Crystal; Method; Remark; Result
the gas-phase reaction Ru(C2H5)Cp(CO)2 → RuHCp(CO)2 + C2H4; ωB97M(2)//PBE0-D3(BJ); "the same calculation in ωB97M-V missed its lab check on main-group barriers; a bond opens before this saddle, over an unknown barrier"; Eyring activation enthalpy at 298 K (single step) 202.2 kJ/mol
gas-phase oxidative addition WCp2 + CH3OH → WH(CH3O)Cp2; ωB97M-V//ωB97X-D3(BJ); "this method missed its lab check on activation energies; strong spin-orbit coupling is left out"; ΔH‡(298 K) relative to separated reactants on the triplet surface 116.7 kJ/mol
gas-phase reaction Zr(NHMe)(OMe)3 → ZrH(OMe)3 + HN=CH2; PBE0-D3(BJ); "not checked against measurements; the saddle lies below the separated products"; "one-step enthalpy of the transition state relative to the reactants at 298 K 179.6 kJ/mol; ΔS‡ (298 K, 1 bar), one step -23 J/(mol K)"
gas-phase ligand-exchange reaction SiF4 + Si2H6 → SiHF3 + SiH3SiH2F; r2SCAN-D4//ωB97X-D3(BJ); not checked against measurements; enthalpy of the singlet transition state relative to the separated reactants at 298 K 162.4 kJ/mol
gas-phase silylation Si(CH3)3(N(CH3)2) + SiH4 → CH3Si(CH3)2SiH3 + HN(CH3)2; ωB97M-V//ωB97X-D3(BJ); not checked against measurements; enthalpy of the singlet transition state relative to the separated reactants at 298 K 188.4 kJ/mol
the gas-phase ligand exchange TaCl5 + SiH2Cl2 → TaHCl4 + SiHCl3; CCSD(T)//ωB97X-D3(BJ); "not checked against measurements; its basis overbinds saddles with such heavy atoms, so the barrier is probably too low"; enthalpy of the singlet transition state relative to the separated reactants at 298 K 67.0 kJ/mol
the gas-phase reaction AlCl2(NEt2) → AlHCl2 + EtN=CHMe; CCSD(T)//PBE0-D3(BJ); "not checked against measurements; the saddle lies below the separated products"; one-step enthalpy of the transition state relative to the reactants at 298 K 144.1 kJ/mol
the gas-phase ligand exchange SiBr4 + SiH2Cl2 → SiBr3Cl + SiH2BrCl; PW6B95-D3(BJ)//ωB97X-D3(BJ); not checked against measurements; enthalpy of the singlet transition state relative to the separated reactants at 298 K 171.2 kJ/mol